Simulation summary

Crystal & Symmetry & System & Method & Remark & Result \\
\hline
diamond-cubic Ge & No. 227 & H in an interstitial position, net charge +1 per defect, number density 1 x 10^20/cm^3, scattering by free charge carriers excluded & HSE06 (partly with r2SCAN force constants) + T-matrix and Boltzmann transport & the same calculation in r2SCAN missed its lab check on dopants that give free carriers; rough, as an atom is too loosely held to be harmonic & lattice thermal conductivity at 300 K (free paths limited by boundaries to 20 nm) 7.99 W/(m K); lattice thermal conductivity at 300 K (free paths limited by boundaries to 100 nm) 17.2 W/(m K); lattice thermal conductivity at 300 K (free paths limited by boundaries to 1000 nm) 32.0 W/(m K) \\
amorphous SiOCN with 11% H (modelled as Si40O40N18C10H14) & - & one Ne atom, at one cell's bottleneck, in a ring of 8 Si, 1 C, 2 N and 5 O atoms, centred 2.13 Å from the nearest atom of the undisturbed glass, closest contact Ne to H 2.23 Å & r2SCAN on r2SCAN+rVV10 geometries & not checked against measurements; the glass is a bond-switching model & barrier to permeation (highest point of the easiest path through the glass, relative to the free gas) 0.10 eV; barrier to diffusion (highest point of the easiest path through the glass, relative to the lowest site) 0.16 eV \\